Calculations on a surface Ir atom (bonded to 9 Ir, and to Al of the adsorbate; level with the adsorbate-free surface's top heavy atom) beside intact adsorbed AlMe2(OiPr) on clean (111) surface of iridium (coverage 0.98 × 10¹⁴ cm⁻²) with r²SCAN+rVV10 (remark: partly dissociated, with a bond stretched by over 18%) yield a smallest bond length d(Ir–Ir) of 2.65 Å, a longest Ir–Ir bond length of 2.82 Å and an Ir(surface)-Al(adsorbate) bond distance of 2.47 Å.